MACE-MPA-0 (machine-learned potential) predicts that hexagonal Zr₄AuGaN₂ (space group #187) has a formation energy of -1.1 eV per atom.

MS-PBEl gives tetragonal Na₃TaSe₄ (space group #121) a formation energy of -1.0 eV per atom.

DFT-PBEsol gives hexagonal NbCu₃ (space group #194) a formation energy of 0.1 eV per atom.

rSCAN predicts that cubic Na₂CdF₆ (space group #225) (remark: doubtful: it includes the strain energy of another functional's geometry) has a formation energy of -1.9 eV per atom.

PET-MAD-S 1.6 (machine-learned potential) gives orthorhombic Ba₂Au₃Si (space group #25) a formation energy of -0.8 eV per atom.

PET-MAD-S 1.6+D3(BJ) (machine-learned potential) predicts that TiSn2C3 (space group P63mc) has a formation energy of 0.4 eV per atom.

DFT (LDA) predicts that tetragonal Co₃GeAl₂ (space group #123) (remark: doubtful) has a formation energy of -0.5 eV per atom.

DFT-r2SCAN predicts that MoCoRh5Ga (space group Pmmm) has a formation energy of -0.2 eV per atom.

DFT-r2SCAN gives tetragonal Ag₃Al (space group #139) a formation energy of 0.0 eV per atom.

DFT-HSE06 predicts that orthorhombic TaNb₂Ge₆ (space group #21) (remark: doubtful: it includes the strain energy of another functional's geometry) has a formation energy of -0.4 eV per atom.

BEEF-vdW predicts that rhombohedral ordered Rb₀.₈K₀.₂H (space group #166) has a formation energy of -0.2 eV per atom.

r2SCAN-L gives orthorhombic Ru₂CdAl₃ (space group #65) (remark: doubtful: it includes the strain energy of another functional's geometry) a formation energy of -0.4 eV per atom.

AM05 predicts that Cd8S7Se (space group P3m1) has a formation energy of -0.6 eV per atom.

BEEF-vdW gives HfZrGe2O8 (space group I-4) a formation energy of -2.6 eV per atom.

DFT (LDA) gives LiNaNb2S6 (space group Pmm2) (remark: doubtful: it includes the strain energy of another functional's geometry) a formation energy of -0.9 eV per atom.

DFT-r2SCAN predicts that orthorhombic TaNbGe₂Si₂ (space group #38) has a formation energy of -0.3 eV per atom.